Calculated properties

With rev-vdW-DF2, we obtain for Ir(211) with adsorbed IrO3 (remark: this method missed its lab check on binding energies) a harmonic free energy of adsorption at 10 Pa (200 °C) of -3.09 eV, a harmonic free energy of adsorption at 10 Pa (300 °C) of -2.81 eV and a harmonic free energy of adsorption at 10 Pa (400 °C) of -2.52 eV.
With HSE06 + transition-state theory with r2SCAN prefactors, we obtain for an O vacancy in amorphous In2O3 (180-atom sample no. 3) (remark: a learned potential made the glass; not checked against measurements) an activation energy of the defect's diffusivity (charge +2, 100 to 400 °C) of 1.12 eV and a log10 of the diffusivity's Arrhenius prefactor in cm²/s (charge +2, 100 to 400 °C) of -2.1.
With transition-state theory on HSE06-D3(BJ)//r2SCAN+rVV10, we obtain for the reaction Mo(CO)6 → Mo(CO)5* + CO on fluorine-functionalized amorphous SiO2 at a coverage of 4.1 F/nm² (1.45 nm² surface unit cell, gas-phase pressure of 10 Pa) (remark: r2SCAN+rVV10 missed its lab check on sticking probabilities; one patch of a glass that a learned potential made; the saddle may be that of another motion; the slab has a lower form) a log10 of the net rate per site in s⁻¹, ignoring competing reactions (150 °C) of -9.8, a log10 of the net rate per site in s⁻¹, ignoring competing reactions (250 °C) of -7.7, a log10 of the net rate per site in s⁻¹, ignoring competing reactions (350 °C) of -6.3 and a log10 of the net rate per site in s⁻¹, ignoring competing reactions (450 °C) of -5.2.
Calculations on the reaction MoCp2H2 → MoH2(C5H5)* + C5H5* (MoCp2H2 = bis(cyclopentadienyl)dihydridomolybdenum) at a full inhibitor layer of butanethiol (bound by BuSH → C4H9S* + ½ H2; 5.6 per nm²) on clean TiN(100) (1.78 nm² surface unit cell, gas-phase pressure of 10 Pa) with transition-state theory on optB88-vdW//r2SCAN+rVV10 (remark: not checked against measurements; from a constrained structure, not a true saddle; the final products' energy is unknown; the inhibitors move aside, over an unknown barrier; the reference layer relaxed to a lower form; with estimated vibrations) yield a log10 of the net rate per site in s⁻¹, ignoring competing reactions (150 °C) of -89.9, a log10 of the net rate per site in s⁻¹, ignoring competing reactions (250 °C) of -72.9 and a log10 of the net rate per site in s⁻¹, ignoring competing reactions (350 °C) of -61.3.
Calculations on the reaction Si2H6* → 2 SiH3* on Si-terminated tetragonal MoSi2(112) precovered with 12.1 O per nm² (A = 1.24 nm²) with harmonic transition-state theory on r2SCAN+rVV10//rev-vdW-DF2 (remark: the same calculation in rev-vdW-DF2 missed its lab check on clean surfaces' barriers; the layer has a lower arrangement that the search missed; the surface itself rearranges; the layer rearranges into a lower form than its reference; may include a further rebuilding of the surface; only an estimate, as no saddle converged) yield a log10 of the reaction probability per collision from the gas (300 °C, if the layer doesn't block it) of -18.0.
With rev-vdW-DF2//r2SCAN+rVV10, we obtain for the reaction [C4H4N]* + HfCl4 → Cl* + [C4H4N]HfCl3 at a full inhibitor layer of pyrrole (bound by pyrrole + OH* → C4H4N* + H2O; 3.3 per nm²), less one molecule per cell, on a-HfO2 slab with 6.7 surface OH per nm² (supercell area of 1.19 nm²) (remark: not checked against measurements; in the adsorbed product the ligand only bridges to the surface; one patch of a glass that a learned potential made) a reaction energy (from the separated reactants to the adsorbed products) of -0.82 eV.
With RPBE//rev-vdW-DF2, we obtain for NH2/IrAl(110), Al/Ir-terminated surface (A = 1.02 nm²) (remark: not checked against measurements) a mean formation energy per adsorbate (1.0 per nm², against NH3(g) and H2(g)) of -0.02 eV, a mean formation energy per adsorbate (3.9 per nm², against NH3(g) and H2(g)) of 0.04 eV, a mean formation energy per adsorbate (5.9 per nm², against NH3(g) and H2(g)) of 0.06 eV, a mean formation energy per adsorbate (7.8 per nm², against NH3(g) and H2(g)) of 0.09 eV and a mean formation energy per adsorbate (8.8 per nm², against NH3(g) and H2(g)) of 0.22 eV.
Calculations on aqueous Si(NHSiH3)2(OH)-NHSiH3 (before any attack on the bond shown by the dash) with B3LYP-D4/C-PCM yield a Si-N distance (bond to the leaving group) of 1.717 Å.
With r2SCAN, we obtain for an O atom (bonded to 1 In, 1 Ga and 1 Zn; 2.89 Å from the defect) at interstitial H (charge -1; as H on metal; nearest metals Ga at 1.6 Å, Ga at 1.8 Å, Ga at 2.6 Å, Zn at 2.7 Å and Zn at 3.4 Å) in underdense amorphous InGaZnO4 of density 5.24 g/cm³ (remark: not checked against measurements; a learned potential made the glass; usually not the lowest form at this charge; without the cell's charged background, about 0.2 eV higher per unit of positive charge; with the core hole its sign may differ) an initial-state O 1s binding-energy shift (relative to its element's mean in the defect-free film) of -0.55 eV and an initial-state O 1s binding-energy shift (relative to the same atom without the defect) of -0.04 eV.
With r2SCAN+rVV10, we obtain for the band of the bend of SiH bonded to three Si (18 modes per cell) on Si(111), with one H on each top Si atom (1.2 nm² cell) a harmonic wavenumber of the band's lowest mode of 620 cm-1 and a harmonic wavenumber of the band's highest mode of 640 cm-1.
With r2SCAN, we obtain for Gd-doped tetragonal (P42/nmc) ZrO2 with Gd on 6.25% of cation sites and compensating vacancies on 1.56% of O sites (+2% biaxial strain relative to the polar phase's (111) plane, lowest-energy orientation for this phase, one Zr30Gd2O63 SQS cell) (remark: not checked against measurements; the tetragonal cell is distorted, and is tetragonal only on average) a shortest edge of the pseudocubic cell of 5.146 Å, a middle edge of the pseudocubic cell of 5.166 Å and a longest edge of the pseudocubic cell of 5.264 Å.
With ωB97M-V//ωB97X-D3(BJ), we obtain for gaseous SnH2I⁻ (anion of: dihydridoiodotin) a ground-state spin multiplicity of 1.
With ωB97X-D3(BJ), we obtain for the gas-phase reaction HfI4 + Si(OH)2(OSiH3)2 → Hf(OSi(OH)(OSiH3)2)I3 + HI (second reactant: a molecular model of a geminal silanol; surface modeled: silica) (remark: the new group bends back onto the metal, which a surface may not allow) a reaction entropy at 298 K and 1 bar of -34.3 J/(mol K) and a zero-point contribution to the reaction enthalpy of -10.6 kJ/mol.
With optB88-vdW//rev-vdW-DF2, we obtain for Ru(10-11) with adsorbed CCC(C)O (remark: the same calculation in rev-vdW-DF2 missed its lab check) a formation energy (against CH4(g), H2O(g) and H2(g)) of 5.27 eV.
Calculations on the gas-phase ion-pair formation e⁻ + Fe(OH)(Me-amd) → Fe(Me-amd)⁺ + OH⁻ + e⁻ (Me-amd: N,N'-dimethylacetamidinato) with B2GP-PLYP-D3(BJ)//ωB97X-D3(BJ) (remark: not checked against measurements) yield a thermochemical threshold energy at 0 K of 8.85 eV.
With HSE06 on r2SCAN+rVV10 geometries, we obtain for wurtzite-structure GaN containing 4.17 at.% calcium and 4.17 at.% titanium relative to total cations (zero external stress, single Ga44Ca2Ti2N48 SQS cell, lowest-lying free (unconstrained) switching path found, 48-f.u. cell) a calculated band gap (at the transition state) of 3.0 eV.
With rev-vdW-DF2, we obtain for WCl4 adsorbed on W(110) a shortest bond from adsorbate W to surface W of 2.59 Å, a shortest bond from adsorbate Cl to surface W of 2.55 Å and a longest W-Cl bond length within the adsorbate of 2.59 Å.
With r2SCAN-D4//ωB97X-D3(BJ), we obtain for the gas-phase dissociative electron attachment e⁻ + ZrCl3(OMe) → ZrCl2(OMe)⁻ + Cl (remark: not checked against measurements) a thermochemical threshold energy at 0 K of 4.23 eV.
With B2GP-PLYP-D3(BJ)//ωB97X-D3(BJ), we obtain for the gas-phase dissociative ionization e⁻ + CH2=NH → CH2 + NH⁺ + 2 e⁻ (parent molecule: methanimine) (remark: this method's mean absolute error is over its lab check's limit; a ground state's spin is unsure) a thermochemical threshold energy at 0 K of 20.12 eV.
Calculations on the reaction N-H* + Ru(EtCp)(NC4H4) → N-Ru(EtCp)* + pyrrole (Ru(EtCp)(NC4H4) = (ethylcyclopentadienyl)(pyrrolyl)ruthenium) at a full inhibitor layer of acetic acid (bound by AcOH + NH2* → C2H3O2* + NH3; 4.3 per nm²), less one molecule per cell, on amorphous Si3N4 with 4.3 NH2 and 4.3 NH per nm² (1.16 nm² cell, gas at 10 Pa) with transition-state theory on r2SCAN+rVV10 (remark: not checked against measurements; its edge-sharing tetrahedra may be unusually reactive; one patch of a glass that a learned potential made; the slab has a lower form; with estimated vibrations) yield a log10 of the net rate per site in s⁻¹, ignoring competing reactions (150 °C) of -20.3, a log10 of the net rate per site in s⁻¹, ignoring competing reactions (250 °C) of -15.7 and a log10 of the net rate per site in s⁻¹, ignoring competing reactions (350 °C) of -12.6.
With r2SCAN+rVV10//rev-vdW-DF2, we obtain for scission of SiCl3N(CH3)2* into SiCl2N(CH3)2* and Cl* on Si-terminated MnP-type RhSi(011) (cell axes ordered b < a < c) (remark: the same calculation in rev-vdW-DF2 missed its lab check) an activation barrier from the adsorbed reactant of 0.49 eV and an energy of the transition state relative to the gas-phase reactant of -0.69 eV.
With PBE0-D3(BJ)//ωB97X-D3(BJ), we obtain for the gas-phase electron-impact dissociative ionization InBr3(CO) + e⁻ → CO⁺ + InBr3 + 2e⁻ (remark: not checked against measurements) a thermochemical threshold energy at 0 K of 14.29 eV.
Calculations on wurtzite Al0.75Sc0.25N doped with Si (18.8% of cation sites), charge-compensated by cation vacancies (6.25% of cation sites) (fully relaxed, single Al24Sc12Si9N48 SQS) with r2SCAN yield a static permittivity perpendicular to c (at fixed strain) of 9.45 and a static permittivity along c (at fixed strain) of 16.55.
Calculations on the ruthenium interstitial in 4H-SiC (most stable configuration on the diffusion path) with HSE06 (remark: a rival form or path lies close; not checked against measurements) yield a lowest principal value of the elastic dipole (positive if it expands the crystal) (charge 0) of 24.1 eV, a middle principal value of the elastic dipole (positive if it expands the crystal) (charge 0) of 25.1 eV and a highest principal value of the elastic dipole (positive if it expands the crystal) (charge 0) of 31.6 eV.
With scalar-relativistic r2SCAN, we obtain for a free pair of neutral helium and manganese atoms (unrestricted formalism, lowest electronic state obtained) an expectation value of S² (0.6 Å apart) of 0.96, an expectation value of S² (0.7 Å apart) of 1.14, an expectation value of S² (0.8 Å apart) of 3.77, an expectation value of S² (0.9 Å apart) of 3.79, an expectation value of S² (1 Å apart) of 3.85 and an expectation value of S² (1.1 Å apart) of 3.97.
With ωB97M-V//ωB97X-D3(BJ), we obtain for the gas-phase dissociative ionization e⁻ + AlCpCl2 → AlCpCl⁺ + Cl + 2 e⁻ (remark: not checked against measurements) a thermochemical threshold energy at 0 K of 10.69 eV.
With r2SCAN + Boltzmann transport with a constant relaxation time, we obtain for famatinite-type Cu3AsSe4 (structure optimized with r2SCAN) (remark: this method missed its lab check on Hall coefficients for a constant mean free path; a component's sign depends on the scattering that is assumed) an ordinary weak-field Hall coefficient at 295 K (negative if electron-like) (field along a) of 5.37 ×10⁻¹⁰ m³/C, an ordinary weak-field Hall coefficient at 295 K (negative if electron-like) (field along c) of -1.92 ×10⁻¹⁰ m³/C and an ordinary weak-field Hall coefficient at 295 K (negative if electron-like) (averaged over directions) of 2.94 ×10⁻¹⁰ m³/C.
With optB88-vdW//rev-vdW-DF2, we obtain for the reaction hfac* + CH3CH2OH* → Hhfac* + CH3CH2O* on Rh(111) (Hhfac: hexafluoroacetylacetone (enol), hfac: hexafluoroacetylacetonate) (remark: not checked against measurements) a reaction energy (each species adsorbed separately) of -0.14 eV.
Calculations on the gas-phase dissociative electron attachment e⁻ + AuMe(PMe3) → Au(PMe3)⁻ (as loosely held pieces) + CH3 with B2GP-PLYP-D3(BJ)//ωB97X-D3(BJ) (remark: not checked against measurements) yield a thermochemical threshold energy at 0 K of 2.10 eV.
Calculations on a silver-for-zirconium substitution in ZrO2 [P42/nmc] with DD-RSH-CAM yield a distance from the Ag atom to its nearest neighbour, O (charge +1) of 1.94 Å, a displacement of the Ag atom from the lattice site (charge +1) of 0.56 Å, a distance from the Ag atom to its nearest neighbour, O (charge 0) of 1.94 Å, a displacement of the Ag atom from the lattice site (charge 0) of 0.45 Å, a distance from the Ag atom to its nearest neighbour, O (charge -1) of 1.97 Å and a displacement of the Ag atom from the lattice site (charge -1) of 0.40 Å.
Calculations on Hf0.5Zr0.5O2, polar orthorhombic phase (Pca21) ((111)-oriented film, ε = -1% (biaxial), one Hf16Zr16O64 special quasirandom structure, monodomain, x1 along the long cell axis, x3 along P referenced to fluorite) with LDA (remark: not checked against measurements) yield an elastic constant C44 of 94 GPa, an elastic constant C55 of 103 GPa and an elastic constant C66 of 143 GPa.
With harmonic transition-state theory on RPBE//rev-vdW-DF2, we obtain for MoO2Br2* dissociation to MoO2Br* + Br* on NH/Mo(110) with 7.1 NH species/nm² (A = 1.12 nm²) (remark: the layer rearranges into a higher form than its reference, and a lower one may exist; the layer has a lower arrangement that the search missed; the search may have missed a lower arrangement of the layer; may be too fast, as any rise to the separated fragments isn't counted) a log10 of the forward rate constant in s⁻¹ (200 °C) of 2.6, a log10 of the forward rate constant in s⁻¹ (300 °C) of 4.3 and a log10 of the forward rate constant in s⁻¹ (400 °C) of 5.5.